Within DFT-PBEsol, rhombohedral NiZrO₃ (space group R-3) (+0.5% biaxial strain parallel to (10-10)) is found to have a net magnetization of 0.4 Bohr magnetons per atom.
orthorhombic ScGe₂TaO₆ (space group Amm2) was studied in DFT-PBEsol, where its formation energy equals -2.4 eV atom⁻¹.
rhombohedral ordered Cd₀.₆Mg₀.₄S₀.₈Te₀.₂ (space group R3m) was studied in DFT-PBEsol, where its CBM effective mass equals 0.15 m_0.
Within PBE0, monoclinic Cu₂NiSiO₄ (space group P2/m) (uniaxial ε_[001] = +1.6%, ε_⊥ = 0) is found to have a maximum spin magnetic moment on a single atom of 1.714 Bohr magnetons, an energy difference ΔE with respect to the unstrained lattice of 3.903 meV/atom and a uniaxial stress (+ tensile, − compressive) of 7.631 GPa.
hexagonal ZrAuIn (space group P6₃/mmc) was studied in DFT (r2SCAN), where its density of states N(E) averaged over approximately E_F ± 0.2 eV equals 0.320 states/eV per atom, its direction-averaged Drude plasma frequency equals 3.759 eV, its Drude ħω_p (ab-plane component) equals 3.816 eV, its intraband plasma frequency ω_p (E ∥ c) equals 3.643 eV, its ⟨ρλ⟩ (orientational average) equals 21.68 10⁻¹⁶ Ω m² and its ρλ figure of merit for basal-plane transport equals 20.46 10⁻¹⁶ Ω m².
tetragonal Fe₃Co₄Ge (space group P4/mmm) (pressure: 2 GPa) was studied in DFT (r2SCAN), where its net magnetization equals 2.0 Bohr magnetons per atom.
Within hybrid DFT (HSE06), rhombohedral ZnScAsSe (space group R3m) is found to have a CBM effective mass of 0.20 m_0.
Within PET-OMat-S (machine-learned potential), CsRbZn2As2 (space group P-3m1) is found to have an elastic tensor component C44 of 10.21 GPa, a polycrystalline Poisson's ratio ν (Hill average) of 0.236, a longitudinal wave velocity of the polycrystalline aggregate of 3.337 km s⁻¹, a polycrystalline transverse sound velocity of 1.961 km s⁻¹ and a Debye characteristic temperature from elastic data of 206.4 K.
Within DFT (LDA), zinc-blende Sn₀.₅Ge₀.₅ (+3% biaxial strain parallel to (001)) is found to have a calculated band gap of 0.0 eV.
tetragonal Nb₂MoAu₂ (space group I4/mmm) was studied in DFT-PBEsol, where its resistivity ρ at 300 K equals 32 uOhm cm.
Within hybrid DFT (HSE06), cubic Mg₂C (space group Fm-3m) is found to have a calculated band gap of 1.4 eV.
Within hybrid DFT (HSE06), trigonal ordered Al₀.₅Ga₀.₅P₀.₇₅As₀.₂₅ (space group P3m1) is found to have a calculated direct band gap of 2.231 eV.
rhombohedral Cs₂Rb₂BeAs₂ (space group R-3m) was studied in hybrid DFT (HSE06), where its elastic tensor component C33 equals 32.03 GPa, its elastic tensor component C44 equals 3.02 GPa, its largest normal-mode wavenumber at the simulation cell's Brillouin-zone center equals 775.6 cm^-1, its polycrystalline Poisson's ratio ν (Hill average) equals 0.331, its longitudinal wave velocity of the polycrystalline aggregate equals 2.487 km s⁻¹ and its polycrystalline transverse sound velocity equals 1.249 km s⁻¹.
Within hybrid DFT (HSE06), monoclinic Mg₂PbSnS₄ (space group P2/m) is found to have a mean atomic volume of 22 Å^3/atom.
Within hybrid DFT (HSE06), orthorhombic W₂B₃ (space group Imm2) is found to have a bulk modulus B_0 of 354 GPa.
Within PET-OMat-S (machine-learned potential), Cd3Al3Bi3SeS2 (space group Cm) (remark: without LO-TO splitting) is found to have a highest Γ-point phonon frequency of 385 cm^-1.